* ordered BiPTe0.75S0.25 in Pm: BEEF-vdW (remark: doubtful: it includes the strain energy of another functional's geometry) energy of mixing ΔE_mix (reference states: BiPTe and BiPS, both in space group Pnma) 11.60 meV/atom